Crystal  Space group  Functional  Remark  Result  experimental value
ordered In0.5Ga0.5As  No. 156  hybrid DFT (HSE06)  -  calculated smallest direct gap 0.437 eV  In0.5Ga0.5As (alloy, F-43m): band gap 0.75 eV
InAuPdSn  No. 156  MACE-MPA-0 (machine-learned potential)  without LO-TO splitting  highest zone-center phonon frequency 168 cm-1  -